We ran DFT-r2SCAN on N replacing O next to an Al vacancy in rhombohedral perovskite lanthanum aluminate (charge +2, C1 symmetry, local vibrational mode: the 2nd highest of 3 found about its light atoms, an asymmetric O-N-O stretch) and found that its mode kinetic energy fraction on the defect N is 0.62, its fraction of the mode's kinetic energy on one O atom 1.27 Å from the defect N atom is 0.26, its fraction of the mode's kinetic energy on one O atom 1.26 Å from the defect N atom is 0.11 and its polar angle θ of the displacement relative to c (defect N) is 32 °.

We ran PBEsol on HSE06 geometries on Hf replacing Al next to Zn replacing Al in aluminum nitride (charge +1, spin 1/2, about Cs symmetry, nucleus: N with 4 Al at 1.89 to 1.90 Å, 2.92 Å from the atom with the most spin) and found that its isotropic ¹⁴N hfcc is 1.72 MHz, its nitrogen-14 anisotropic hyperfine parameter (A∥ − a)/2 is 2.87 MHz, its ¹⁴N quadrupole coupling constant e²qQ/h is 0.36 MHz and its net spin within the atom's Voronoi cell is 0.055 electrons.

When the gas-phase formation of NbH2F3 and HF from NbHF4 and H2 by protonolysis is calculated with ωB97M-V//ωB97X-D3(BJ) (remark: this method missed its lab check on activation energies; the saddle lies below the separated products), the ΔH‡(298 K) relative to separated reactants on the singlet surface is 146.3 kJ mol⁻¹.

When a Ga dangling bond (backed by three N) near the interface of SiO2 on the polar faces of GaN (0.7 Å into the GaN from interface 1, the Ga face, (0001), of GaN against SiO2, total charge 0, reaction: among the atoms of Ga-H + H′2, a step that breaks Ga-O, Ga-H and H-H and forms Ga-H and H-H) is calculated with DFT-r2SCAN (remark: one path at one site in one model; a more direct path may be much lower; the products have a lower arrangement; only H's modes are counted, with one too many at the saddle; not checked against measurements), the zero-point energy contribution to the forward reaction barrier for hydrogen (¹H) is -0.005 eV, the zero-point energy contribution to the forward reaction barrier for deuterium is -0.003 eV, the ZPE correction to the reverse activation energy (H) is -0.056 eV, the zero-point energy correction to the reverse barrier for deuterium is -0.040 eV, the ZPE correction to ΔE_rxn with ordinary hydrogen (protium) is 0.052 eV and the ZPE correction to ΔE_rxn with D in place of H is 0.037 eV.

When the reaction Al(Me-amd)(CH3)2* → Al(Me-amd)(CH3)* + CH3* on Al/Cu-terminated θ-CuAl2(101) (Me-amd: N,N'-dimethylacetamidinate) is calculated with harmonic transition-state theory on r²SCAN+rVV10//rev-vdW-DF2 (remark: the same calculation in rev-vdW-DF2 missed its lab check on barriers), the base-10 logarithm of the forward reaction rate constant in s⁻¹ at 200 °C is 11.2, the base-10 logarithm of the forward reaction rate constant in s⁻¹ at 300 °C is 11.4, the base-10 logarithm of the forward reaction rate constant in s⁻¹ at 400 °C is 11.6, the log10 of the reverse rate constant in s⁻¹ at 300 °C, per site at unit coverages is 7.1 and the common logarithm of the reaction probability per molecule striking the surface from the gas at 300 °C is 0.0.

When the reaction O-SiMe2(OMe)* + O3 → O-SiMe(OMe)(OOOMe)* (oxidant's insertion; following O-H* + SiMe2(OMe)2 → O-SiMe2(OMe)* + MeOH; the grafted Si is bonded to one O of the surface) on α-cristobalite SiO2(101) with 4.9 single silanols per nm² (1.63 nm² cell) is calculated with r²SCAN+rVV10, the ZPE shift of the forward reaction barrier, from the adsorbed state is -0.02 eV, the change in the transition-state energy on including ZPE, versus separated reactants is 0.01 eV, the ΔZPE_ads before reaction is 0.03 eV and the ZPE correction to the reaction energy, separated reactants → product is 0.16 eV.

When C on Si's site next to Hf on Si's site in beta-Si3N4 (space group P63/m) (net spin 1 μB at charge +1 and 0 μB at charge 0, in a metastable form at charge +1) is calculated with DFT-HSE06 (remark: such energies were too low in their lab check), the vertical PL energy, conduction band electron captured by the defect at q = +1 is 4.68 eV and the vertical photoionization energy for hole emission from charge state +1 is 1.09 eV.

When HfSSe (S-Hf-Se upward) on HfSe2, AbC BaC stacked heterobilayer (sites lettered from the bottom, anions in capitals, strained to a common lattice) is calculated with rev-vdW-DF2 with spin-orbit coupling (remark: not checked against measurements), the VBM at Γ relative to the vacuum level above is -5.443 eV, the layer 1 character of the valence-band maximum (bottom layer = 1) is 99 %, the layer 2 character of the valence-band maximum (bottom layer = 1) is 1 %, the CB edge position (M point) vs. top vacuum level is -5.246 eV, the CBM weight on layer 1 from the bottom is 98 % and the CBM weight on layer 2 from the bottom is 2 %.

When scandium trialuminide (space group Pm-3m, No. 221) (L12 structure, under a constant hydrostatic pressure of 8 GPa, in tension along [111], other stresses relaxed, stress and strain counted from the hydrostatic state) is calculated with DFT-r2SCAN, the transverse strain perpendicular to the loading direction and to [1-10] at 15% tensile strain is -1.5 %, the transverse strain perpendicular to the loading direction and to [1-10] at 17.5% tensile strain is -1.7 %, the transverse strain perpendicular to the loading direction and to [1-10] at 20% tensile strain is -1.8 %, the transverse strain perpendicular to the loading direction and to [1-10] at 22.5% tensile strain is -2.0 %, the transverse strain perpendicular to the loading direction and to [1-10] at 25% tensile strain is -2.1 % and the transverse strain perpendicular to the loading direction and to [1-10] at 27.5% tensile strain is -2.1 %.

We ran LAK on r²SCAN geometries on GaAlAs2 (P-4m2) with C on 1.56% of the As sites (3.4×10²⁰ cm⁻³) (ordered alloy, periodic array of neutral dopants, at the undoped r2SCAN lattice, no spin-orbit coupling) (remark: the same calculation in HSE06 missed its lab check) and found that its theoretical change in Eg on adding as many holes to the undoped host in jellium is 0.004 eV, its increase in the optical gap ΔEg,opt (undoped host, equal hole density in jellium) is 0.156 eV, its conductivity effective mass of the undoped host with an equal hole concentration in jellium is 0.484 m0 and its bare plasma energy of the undoped host with the same number of holes in jellium is 0.988 eV.

When WOCl4(g) + 2 H2(g) → W(s) + 1/2 O2(g) + 4 HCl(g) is calculated with ωB97M(2) with measured sublimation enthalpies (remark: the same calculation in ωB97M-V missed its lab check), the heat of reaction at 298 K (ΔH) is 3.44 eV.

We ran DFT-HSE06 on Mg replacing Ga next to Zn replacing Ga in gallium nitride (charge 0, spin 1, about Cs symmetry, nucleus: Zn with 4 N at 1.97 to 2.08 Å, part of the defect, 2.08 Å from the atom with the most spin) (remark: probably depends on the cell's size; the isotropic part lacks core polarization) and found that its zinc-67 hyperfine interaction along the principal axis of weakest coupling is -28.3 MHz, its intermediate-magnitude principal value of the ⁶⁷Zn hyperfine tensor is -34.4 MHz and its ⁶⁷Zn principal hyperfine coupling constant (largest in magnitude) is -37.9 MHz.

We ran r²SCAN+rVV10 on r²SCAN geometries on the recoil ejection of HfF from the surface of initially bare monoclinic HfO2(-111), then modified (O replaced by 2 F: 1.5 per nm²) (kick along the outward normal to the group HfF as a whole with ligands that it shared with its neighbours, which has 6 Hf-O and 1 F-Hf bonds to the surface and whose Hf lies 1.93 Å below the highest atom, 1.31 nm² cell at 0 K) (remark: not checked against measurements) and found that its ΔE for removal of neutral HfF to infinity (all atoms frozen) is 21.89 eV.

When the gas-phase oxidative addition Ir(Me-amd)(CO) + CH4 → IrH(Me-amd)(CH3)(CO) (Me-amd: N,N'-dimethylacetamidinate) is calculated with PW6B95-D3(BJ)//ωB97X-D3(BJ) (remark: the same calculation in ωB97M-V missed its lab check on transition metals' reaction enthalpies), the enthalpy of reaction at 298 K is -82.7 kJ mol⁻¹.

When a Hf atom (in C7H12HfNO; bonded to O, N and 5 C, and to 3 O of the surface) of the adsorbed product of the step O-Hf(C5H5)(NMe2)2* + H2O → O-Hf(C5H5)(NMe2)(OH)* + HNMe2 (earlier: HfCp(NMe2)3 binds at O-H and loses NMe2 as HNMe2) on hydroxylated hexagonal La2O3(0001) surface at a coverage of 10.0 OH nm⁻² (coverage 0.83 per nm²) is calculated with PBEsol ΔSCF on r²SCAN+rVV10 geometries (remark: its lab check passed, but had no case like this; one of several forms of this termination; the surface is metastable, as it has a lower form; its calibration, in a metal, may not carry over; the product may have lower forms; a little less sure, as it converged slowly; less sure for a transition metal in a compound), the EB(Hf 4f7/2) (adsorbate-free surface E_vac = 0, calibrated to one experimental line) is 19.42 eV.

When a Ga atom (bonded to 4 O at 1.83 to 1.86 Å) in a-InGaZnO (In:Ga:Zn = 1:2:1) (defect-free, quenched sample 8) is calculated with r²SCAN with semicore states (remark: such values missed their lab check; a learned potential made the glass), the nuclear quadrupole coupling constant C_Q of ⁷¹Ga is 10.9 MHz.

When a Zn atom (bonded to 4 O; 3.73 Å from the defect) at an O vacancy with one H 2.2 Å away (charge -1; as H on metal; the missing O was bonded to 3 Ga; the metals nearest to the vacant site are Ga at 1.6 Å, Ga at 1.6 Å, Ga at 2.5 Å, Ga at 3.2 Å and Ga at 3.3 Å) in a-InGaZnO (In:Ga:Zn = 1:3:2) is calculated with DFT-r2SCAN (remark: not checked against measurements; a learned potential made the glass; metals trap two of the electrons, and in HSE06 such forms are almost never as stable as charge +1; without the cell's charged background, about 0.2 eV higher per unit of positive charge; with the core hole its sign may differ), the initial-state Zn 1s core-level shift (CLS) from the mean Zn binding energy in the defect-free film is -0.56 eV and the initial-state Zn 1s core-level shift (CLS) from the same atom's binding energy in the pristine structure is -0.06 eV.

We ran LAK on r²SCAN+rVV10 geometries on iodine-doped 2H-MoS2 (P63/mmc) at a doping concentration of 2.3×10²¹ cm⁻³ (6.25% of S sites) (bulk layered crystal, periodic array of neutral dopants, at the undoped r2SCAN+rVV10 lattice, no spin-orbit coupling) (remark: the same calculation in HSE06 missed its lab check) and found that its theoretical bandgap shift of the undoped host with the same number of added electrons and a uniform compensating background is -0.004 eV, its optical effective mass m*_opt of the dopant-free host with as many extra electrons and a uniform neutralizing background is 0.832 m0 and its unscreened plasma frequency of the undoped host with the same number of electrons in a jellium background is 1.95 eV.

When CH3CH2OH* dissociation into CH3CH2O* + H* on the Rh(111) surface at an acac coverage of 1.9 nm⁻² (1.57 nm² cell, acac: acetylacetonate) is calculated with harmonic transition-state theory on RPBE//rev-vdW-DF2 (remark: the barrier may be too high, as the path starts above the reactants' lowest state), the log10 of the reverse rate constant in s⁻¹ at 300 °C, per site at unit coverages is 6.6.

We ran G0W0@ωB97X-D3(BJ)//ωB97X-D3(BJ) on gaseous FeMe (name: methyliron) (remark: not checked against measurements) and found that its ionization energy of occupied level 1, counted from the highest, degenerate levels grouped is 6.6 eV, its ionization energy of occupied level 2, counted from the highest, degenerate levels grouped is 7.5 eV, its ionization energy of occupied level 3, counted from the highest, degenerate levels grouped is 8.5 eV, its ionization energy of occupied level 4, counted from the highest, degenerate levels grouped is 9.8 eV, its ionization energy of occupied level 5, counted from the highest, degenerate levels grouped is 9.8 eV and its ionization energy of occupied level 6, counted from the highest, degenerate levels grouped is 10.7 eV.

When Al on Ga's site next to interstitial O in InGaZnO4 (space group P2/m) (with its cations ordered, net spin 1 μB at charge +1 and 0 μB at charge 0) is calculated with HISS + one-dimensional multiphonon theory with HSE06 coupling (remark: other routes probably dominate; such values missed their lab check badly, and real capture can be far faster), the electron capture cross section by direct multiphonon emission at 300 K for the defect in charge state +1 is 1.9e-23 cm².

We ran r²SCAN+rVV10 on La-doped wurtzite ZnO with La on 4.17% of cation sites and charge-compensating vacancies on 2.08% of cation sites (stress-free, one quasi-random Zn45La2O48 cell, lowest unconstrained path found for polarization reversal in 48 formula units) and found that its saddle-point volume per cation site is 24.24 Å³, its c/a at the transition state is 1.617 and its theoretical band gap (at the transition state) is 1.4 eV.

We ran PBEsol on r²SCAN+rVV10 geometries on a wurtzite AlN(0001) thin-film capacitor with its top and bottom Pt(111) electrodes shorted together (8 cation planes thick, fcc Pt strained to fit the film, abrupt single-domain model, with 1/3 N added for each outermost cation at its top interface, polarized away from the top interface) (remark: the same calculation in HSE06 missed its lab check; an electrode reconstructed) and found that its electron barrier Φe at the interface with negative bound polarization charge is 2.14 eV, its electron SBH at the interface on the head side of the polarization vector is 3.00 eV, its p-type Schottky barrier with polarisation pointing away from the interface is 2.11 eV and its hole Schottky barrier height with polarization pointing toward the interface is 1.25 eV.

We ran LAK on YCoGe2 (space group Cmcm) (remark: not checked against measurements) and found that its ballistic conductance per unit area across the (111) plane is 0.643 ×10¹⁵ S/m² and its ballistic conductance per area, mean over all planes is 0.548 ×10¹⁵ S/m².

When Ca on C's site in 4H-SiC (space group P63mc) (4H polytype, hexagonal (h) C site, charge +2, Ca relaxed off the site, no free-carrier scattering, 1e20 defects/cm³, averaged over directions) is calculated with PBEsol (partly with r²SCAN force constants) + T-matrix and Boltzmann transport (remark: the same calculation in r2SCAN missed its lab check on dopants that give free carriers; the defect's scattering is probably a little low; may not be converged in the phonon mesh; rough, as its electronic state depends on the k-points), the κL (300 K, boundary MFP 20 nm) is 21.3 W/(m K), the κL (300 K, boundary MFP 100 nm) is 39.7 W/(m K) and the κL (300 K, boundary MFP 1000 nm) is 62.1 W/(m K).

When N replacing Se next to a Se vacancy in 2H-tungsten diselenide (2H polytype, at the measured lattice, charge 0, C1 but nearly C3v symmetry, local vibrational mode: the 3rd highest of 3) is calculated with RPBE, the harmonic wavenumber is 458 cm-1.

When a Zn atom (bonded to 5 O; to 4 O without the defect; 3.97 Å from the defect) at interstitial H (charge -1; as a hydroxyl; nearest metals Zn at 2.2 Å, Zn at 2.4 Å, Ga at 2.5 Å, Ga at 3.0 Å and Ga at 3.0 Å) in non-crystalline Ga-Zn oxide of metal composition Ga:Zn = 1:1 is calculated with DFT-r2SCAN (remark: such values missed their lab check; a learned potential made the glass; metals trap two of the electrons; includes a lasting rearrangement of the glass), the ⁶⁷Zn quadrupolar coupling constant C_Q is 16.6 MHz and the EFG asymmetry parameter η is 0.63.

When an O atom (neighbours In at 2.11 Å (which has 6 O), In at 2.16 Å (6 O), In at 2.21 Å (6 O), Zn at 2.22 Å (5 O)) in a-InGaZnO (In:Ga:Zn = 3:2:1) (defect-free, quenched sample 6, 1 eV broadening, energy scale calibrated to ZnO's measured peak) is calculated with LAK with a full core hole on r²SCAN geometries (remark: not checked against measurements; a learned potential made the glass), the O K-edge XAS peak cross-section (1st of 4 peaks) is 1.02 Mb, the absolute height of the 2nd of 4 peaks in the oxygen K-edge absorption spectrum is 0.69 Mb, the photoabsorption cross-section σ at the 3rd of 4 O K-edge peaks is 0.64 Mb and the O K-edge absorption cross section at the 4th of 4 peaks is 0.64 Mb.

We ran DD-PBE0 on H at an interstitial site in amorphous In-Si-Zn oxide (In:Si:Zn = 3:1:2 at. ratio) (145-atom sample no. 6, Fermi level at the conduction band minimum, against ½H2) (remark: a learned potential made the glass; not checked against measurements; includes a lasting rearrangement of the glass) and found that its minimum formation energy across sites in the -1 charge state (O–H configuration with two electrons trapped nearby) is -0.72 eV.

When gaseous SiH2F2 (name: difluorosilane) is calculated with binary-encounter-Bethe (BEB) theory on G0W0 levels//ωB97X-D3(BJ) (remark: not checked against measurements), the total electron ionization cross section at 15 eV is 0.121 Å², the total electron ionization cross section at 20 eV is 0.955 Å², the total electron ionization cross section at 30 eV is 2.79 Å², the total electron ionization cross section at 50 eV is 4.58 Å², the total electron ionization cross section at 70 eV is 5.24 Å² and the total electron ionization cross section at 100 eV is 5.44 Å².

When an O atom (bonded to 4 In at 2.11 to 2.21 Å) in amorphous In-Ga-Zn oxide (In:Ga:Zn = 4:1:1) (defect-free, quenched sample 5) is calculated with r²SCAN with semicore states (remark: such values missed their lab check; a learned potential made the glass), the ¹⁷O C_Q is 2.19 MHz.

When an O vacancy with added H near the interface of amorphous HfO2 on amorphous InGa3Zn2O8 (2.0 Å into the amorphous HfO2 from interface 1) is calculated with HISS (remark: one site in one model; includes a wider rearrangement of the stack; a lower structure may be missing; the passivant doesn't stay bonded at the defect; its depth differs with its charge; not checked against measurements), the passivation reaction energy referenced to H2 molecules, with the Fermi level at mid-gap of amorphous InGa3Zn2O8 (negative = exothermic) is -2.08 eV.